Simulation summary

When the reaction Et* + H* → C2H6 (ligand's removal by adsorbed hydrogen; following C2H6 → Et* + H*) on adsorbate-free Rh(111) (0.99 nm² simulation cell) is calculated with r2SCAN+rVV10 (remark: not checked against measurements; r2SCAN+rVV10's magnetism here may be an artefact), the activation barrier is 0.60 eV and the reverse barrier (from the adsorbed products) is 0.57 eV.

We ran rev-vdW-DF2//r2SCAN+rVV10 on the reaction Cl* + SiMe3* → SiMe3Cl (ligand's removal by a reducing agent's fragment; following SiMe3Cl → SiMe3* + Cl*; the grafted Si is bonded to one Al of the surface) on bare Al(111) (1.10 nm² cell) (remark: not checked against measurements) and found that its activation barrier is 1.21 eV and its reverse barrier (from the adsorbed products) is 0.92 eV.